Computed values

Task: estimate the PBE+D3(BJ) result for Al$_2$SeS [P-6m2, #187] (remark: without LO-TO splitting).
Answer: highest optical phonon frequency at Γ 483 1/cm

Q: What does SevenNet-0 (machine-learned potential) give for Sn$_2$SSe [P4/mmm, #123] (remark: without LO-TO splitting)?
A: The highest optical phonon frequency at Γ is 69 1/cm.

Q: What does PET-MAD-S 1.6 (machine-learned potential) give for InGaAlAs3 [P3m1] (remark: without LO-TO splitting)?
A: The highest optical phonon frequency at Γ is 364 1/cm.

Q: What does PET-OMat-S (machine-learned potential) give for ZrTa$_2$Nb$_2$N$_5$ (zirconium tantalum niobium nitride) [R-3m, #166] (remark: without LO-TO splitting)?
A: The highest optical phonon frequency at Γ is 520 1/cm.

Task: estimate the MACE-MPA-0 (machine-learned potential) result for TaW [Cmme] (remark: without LO-TO splitting).
Answer: highest optical phonon frequency at Γ 176 1/cm

Q: What does PET-OMAD-S (machine-learned potential) give for Al3GaSb2As2 [Fmm2] (remark: without LO-TO splitting)?
A: The highest optical phonon frequency at Γ is 341 1/cm.

Task: estimate the r2SCAN meta-GGA result for the W-Al compound WAl$_3$ [I4/mmm, #139] (remark: without LO-TO splitting).
Answer: highest optical phonon frequency at Γ 384 1/cm

Q: What does MACE-MPA-0 (machine-learned potential) give for TaCoGe$_2$Si$_2$ [R3m, #160] (remark: without LO-TO splitting)?
A: The highest optical phonon frequency at Γ is 409 1/cm.

Q: What does GFN1-xTB (tight binding) give for SnGeSi$_6$ [P-42m, #111] (at 1 GPa) (remark: without LO-TO splitting)?
A: The highest optical phonon frequency at Γ is 455 1/cm.

Task: estimate the DFT (PBE) result for hcp Nb [P63/mmc] (remark: without LO-TO splitting).
Answer: highest optical phonon frequency at Γ 237 1/cm

Q: What does DFT (PBEsol) give for alpha-Ti [P63/mmc] (remark: without LO-TO splitting)?
A: The highest optical phonon frequency at Γ is 194 1/cm.

Q: What does PET-MAD-S 1.6+D3(BJ) (machine-learned potential) give for a 2D sheet of SnSSe (ε$_{biax}$ = +1.2% in plane) (remark: without LO-TO splitting)?
A: The highest optical phonon frequency at Γ is 328 1/cm.